First-principles data

Compound; System; Method; N(E) within ~0.2 eV of EF [states/eV per atom]
A15 Cr3Pt; at 3 GPa; HSE06; 0.983